First-principles data

Ba2 Fe1 Ga1 (R3m); GGA-PBEsol; ρ_calc: 4.829 g/cm^3; average nearest-neighbor distance: 2.898 Å; length of lattice vector a: 4.323 Å; c: 25.52 Å; mean distance between the gallium site and the 3 closest atoms: 2.496 Å
Mo3 Pd1 (Pm-3n), on the lattice of Nb3Pd; GGA-PBEsol; near-Fermi-level density of states (DOS, window half-width ≈ 0.2 eV): 1.174 states/eV per atom
Al1 As2 B2 P1 (Imm2), -2% uniaxial strain along [010]; GGA-PBEsol; mean atomic volume: 15.5 Å3/atom
TaNi2Ag (P4/mmm); vdW-DF2 (remark: without LO-TO splitting); highest optical phonon frequency at Γ: 187 cm-1
Al3 Cu1 Ru2 W2 (P4mm); DFT-LDA; mean atomic volume: 14.1 Å3/atom
Cd6 S1 Se1 Te4 (C2); PET-OMAD-S (machine-learned potential); minimum optical phonon frequency ω_min at the Γ point (imaginary modes negative): 14.35 cm-1
ordered Ba0.25Sr0.75S (P4/mmm); PET-OMat-S (machine-learned potential); Hill-averaged shear modulus GH: 29.42 GPa; Hill-averaged Young's modulus: 72.68 GPa; elastic stiffness constant C11: 82.84 GPa; elastic stiffness constant C12: 36.47 GPa; elastic stiffness constant C13: 17.93 GPa; elastic stiffness constant C33: 101.3 GPa
Al5 Ir1 Ni2 Ru2 (P4mm); GGA-PBEsol; computed electronic band gap: 0.00 eV
Mg5 S2 Se2 Te2 Zn1 (P1); PET-OMAD-S (machine-learned potential); enthalpy of formation: -1.03 eV per atom
Ir1 Nb1 Ru1 (P63/mmc); DFT-LDA; mean atomic volume: 14.7 Å3/atom
Na1 P1 Sr1 (F-43m); GGA-PBEsol; static relative permittivity: 10.1
CdCN2 (R-3m), -1% biaxial strain in the (0001) plane; HSE06 hybrid DFT; computed electronic band gap: 3.61 eV
Ag1 Cd1 Cu1 Pb1 Se4 (I-4); GGA-PBEsol; mean atomic volume: 26.3 Å3/atom
H2 Rb1 Si1 (C2), +2% biaxial strain in the (100) plane, other dimensions held; r2SCAN meta-GGA; E_strained − E_unstrained: 1.475 meV atom⁻¹; average in-plane normal stress (+ tensile, − compressive): 0.469 GPa
Lu1 O1 P1 Zn1 (R-3m); r²SCAN+D3(BJ)-ATM (remark: without LO-TO splitting); highest optical phonon frequency at Γ: 494 cm-1
Cd2 Pd1 Y3 (P4/mmm); HSE06 hybrid DFT (remark: without LO-TO splitting); highest optical phonon frequency at Γ: 169 cm-1